PBEsol gives ZnSiPBi (I2_12_12_1) (remark: without LO-TO splitting) a top optical phonon of 402 cm-1.

r2SCAN+D3(BJ) predicts that BaMg2O3 (Immm) (P = 8 GPa) (remark: without LO-TO splitting) has a top optical phonon of 599 cm-1.

PBEsol predicts that Bi2Sn3As6 (R3m) (remark: without LO-TO splitting) has a top optical phonon of 178 cm-1.

PET-OMAD-S (machine-learned potential) gives Ta3W4Ru (Pmm2) (remark: without LO-TO splitting) a top optical phonon of 254 cm-1.

r2SCAN predicts that FeNi2ZnN (P4/mmm) (remark: without LO-TO splitting) has a top optical phonon of 692 cm-1.

PET-OMat-S (machine-learned potential) predicts that CdSiBi2 (I-42d) (+2% strain along [100], no Poisson relaxation) (remark: without LO-TO splitting) has a top optical phonon of 274 cm-1.

EAM (force field) gives Zr2CoNi (P21/m) (+1% biaxial strain in the (001) plane, other dimensions held) (remark: doubtful: it relaxed to a cell whose proportions differ from the given one's by over 8%; without LO-TO splitting) a top optical phonon of 265 cm-1.

PET-OMat-S (machine-learned potential) gives CsCl-type TiCo (ε_biax = +1% in the (110) plane) (remark: without LO-TO splitting) a top optical phonon of 220 cm-1.